PBEsol, harmonic gives Sc$_{3}$AsTe in P2$_{1}$/m, no. 11 a minimum PBEsol ω$_{opt}$ at Γ (< 0 if imaginary) of 78 cm^-1, an ω$_{max}$(Γ) (PBEsol, no NAC) of 278 cm^-1, a PBEsol frequency of the softest cell-doubling mode (negative values denote imaginary modes) of 33 cm^-1, a PBEsol frequency of the most unstable phonon mode (negative, or 0 if no mode is unstable) of 0 cm^-1, a PBEsol highest phonon frequency ω$_{max}$ of 282 cm^-1 and an average phonon frequency (PBEsol) of 169 cm^-1.